First-principles data

crystal	case	functional	Y(5s) character of the attached electron's orbital at the anion's equilibrium geometry [%]	Y(4d) character of the attached electron's orbital at the anion's equilibrium geometry [%]	H(1s) character of the attached electron's orbital at the anion's equilibrium geometry [%]	added-electron orbital character not attributable to occupied free-atom shells (geometry-optimized anion) [%]	√⟨r²⟩ of the excess-electron orbital at the anion's equilibrium structure [Å]
gaseous YH(OiPr)2	name: hydridodiisopropoxoyttrium	ωB97M-V//ωB97X-D3(BJ)	37	20	4	36	2.7